Computed values

* rhombohedral Mg2TiGeO6 [R3], +0.8% equibiaxial strain in (0001): GGA-PBE a-axis lattice constant 5.103 Å, length of lattice vector c 13.85 Å, density 4.227 g/cc, average nearest-neighbor distance 1.925 Å, minimum first-shell distance around Ge 1.875 Å, longest Ge bond length in the first coordination shell 2.026 Å
* orthorhombic ZrV4N5 [Immm], +2.4% [100] uniaxial strain, lateral dimensions fixed: GGA-PBEsol near-Fermi-level density of states (DOS, window half-width ≈ 0.2 eV) 0.720 states/eV per atom, uniaxial normal stress (compression negative) 10.77 GPa